Simulation summary

r²SCAN+D4+SOC gives Rb2CaThO4 in P2/m (+3.6% biaxial strain in the (010) plane) an energy difference ΔE with respect to the unstrained lattice of 19.92 meV/atom and an average in-plane stress (σ$_{xx}$ + σ$_{yy}$)/2 (tensile > 0) of 4.579 GPa.